DFT results

According to AM05, TlAlW₂O₈ (P-3m1) (remark: doubtful) has a CBM effective mass of 2.82 m_e.

At the r2SCAN meta-GGA level, a 2D slab of Sn₃S₄Se₂ (under an in-plane biaxial strain of +0.75%) (remark: doubtful) shows a CBM effective mass of 0.36 m_e.

According to GGA-PBEsol, MgTl₂HfTe₄ (P4/nbm) has a CBM effective mass of 0.29 m_e.

At the mTASK level, C₂₄H₂₀ClNO₂Se₂ (P-1) (remark: doubtful) shows a CBM effective mass of 6.41 m_e.

At the rMS-RPBEl level, K₂CaBr₄ (I4/mmm) (with the lattice vectors of Rb₂CaBr₄) shows a CBM effective mass of 0.45 m_e.

At the MS2 level, Tl₂LiCrH₆ (P-3m1) shows a CBM effective mass of 0.60 m_e.

At the HSE06 hybrid DFT level, InGa3Al3As7 (R3m) (-0.75% biaxial strain in the (0001) plane) shows a CBM effective mass of 0.09 m_e.

At the rVV10 level, skippenite (Bi₂Se₂Te) ([0001] axis strained uniaxially by +3.6%) shows a CBM effective mass of 0.11 m_e.